According to HSE, a Te-vacancy complex (TeSi–VSi) in diamond cubic Si (charge -1, spin 1/2, about Cs symmetry, nucleus: Si with 4 Si at 2.36 Å, 4.0 Å from the atom with the most spin, mean of 2 alike) has an atomic spin population (Voronoi partitioning) of 0.014 electrons, a spin-up minus spin-down s occupation in the atom's PAW sphere of 0.001 electrons and an atomic p spin population ρ_p (PAW sphere) of 0.005 electrons. At the HSE level, the Si vacancy (VSi) in 4H-SiC (4H polytype, charge -3, spin 1/2, on the quasi-cubic site of Si, about Cs symmetry, nucleus: C with 3 Si at 1.78 to 1.79 Å, 3.39 Å from the atom with the most spin) shows an atomic spin population (Voronoi partitioning) of 0.016 electrons, a spin-up minus spin-down s occupation in the atom's PAW sphere of 0.001 electrons and an atomic p spin population ρ_p (PAW sphere) of 0.008 electrons.